Simulation summary

Q: What does DFT (PBEsol) give for NaIO2Cl2 (Cmcm)?
A: The density is 3.261 g/cm3, the average nearest-neighbor distance ⟨dNN⟩ is 2.144 Å, the a-axis length is 9.034 Å, the b is 7.490 Å, the unit cell dimension c is 7.610 Å and the average Cl-site bond length (first coordination sphere) is 2.546 Å.

Q: What does PET-MAD-S 1.6 (machine-learned potential) give for Ti2CSi (Pmmn)?
A: The formation energy from the elements is -0.69 eV atom⁻¹.

Q: What does DFT (PBE) give for TiNbRuAl (F-43m) (pressure: 7.5 GPa)?
A: The a-axis length is 6.249 Å, the density is 7.318 g/cm3, the average nearest-neighbor distance ⟨dNN⟩ is 2.706 Å, the minimum first-shell distance around Ti is 2.706 Å, the longest Ti–X distance (X = first-shell neighbor) is 2.706 Å and the relative volume change is -4.029 %.

Task: estimate the DFT (LDA) result for BaSrNiAsO6 (F-43m) (uniaxial [001] strain of +1%) (remark: doubtful).
Answer: electronic DOS in a window of about ±0.2 eV centered on the Fermi energy 0.466 states/eV per atom

Task: estimate the RPBE result for dhcp Mg.
Answer: electronic DOS in a window of about ±0.2 eV centered on the Fermi energy 0.429 states/eV per atom

Task: estimate the Stillinger-Weber (force field) result for Zn7S4Se3 (R3m).
Answer: atomic volume 21.1 Å^3/atom

Task: estimate the MACE-MPA-0 (machine-learned potential) result for HfZrTi2O8 (C222) (uniaxial [001] strain of +3.6%).
Answer: strain energy per atom 7.704 meV per atom and applied uniaxial stress (σ > 0 for tension) 5.292 GPa

Q: What does DFT (PBE) give for CaMnOS (Pmmm)?
A: The magnetic moment per atom is 0.97 μB per atom.

Q: What does PBE+U give for Co2VO5 (Cmc21)?
A: The formation energy from the elements is -1.68 eV atom⁻¹.

Q: What does PET-OMat-S+D3(BJ) (machine-learned potential) give for Sb2Se2Te (R3m) (+2% (0001) biaxial strain) (remark: without LO-TO splitting)?
A: The maximum zone-center phonon frequency (no LO-TO splitting) is 178 cm⁻¹.

Q: What does DFT (PBEsol) give for TaRuO4 (P2_1/c) (ε = +3.6% along [001], all other strain components zero)?
A: The largest single-site spin moment (m_max) is 0.631 μ_B and the applied uniaxial stress (σ > 0 for tension) is 14.38 GPa.

Task: estimate the DFT (PBE) result for RhPt (R-3m) (+1.6% (0001) biaxial strain).
Answer: atomic volume 15.2 Å^3/atom